## YSiBO5 (P31, trigonal)
r2SCAN results
highest phonon frequency: 1185 cm-1
highest longitudinal phonon frequency at gamma: 1170 cm-1
mean phonon frequency: 537 cm-1
Debye temperature of the mean phonon frequency: 1031 K
widest phonon gap: 32 cm-1
zero point energy: 99.9 meV/atom

## Cs5Br4Cl (Immm)
r2SCAN+rVV10 results
highest phonon frequency: 135 cm-1
highest longitudinal phonon frequency at gamma: 135 cm-1
mean phonon frequency: 65 cm-1
Debye temperature of the mean phonon frequency: 125 K
widest phonon gap: 0 cm-1
zero point energy: 12.2 meV/atom

## TlAlSe2 (I4/mcm, tetragonal)
r2SCAN+rVV10 results
highest phonon frequency: 413 cm-1
mean phonon frequency: 153 cm-1
Debye temperature of the mean phonon frequency: 293 K
widest phonon gap: 78 cm-1
zero point energy: 28.4 meV/atom
isochoric specific heat at 298 K: 0.239 J/(g K)

## CrO(PO4) (Pnma, orthorhombic)
r2SCAN+U results
highest phonon frequency: 1181 cm-1
highest longitudinal phonon frequency at gamma: 1175 cm-1
mean phonon frequency: 505 cm-1
Debye temperature of the mean phonon frequency: 969 K
widest phonon gap: 280 cm-1
zero point energy: 94.0 meV/atom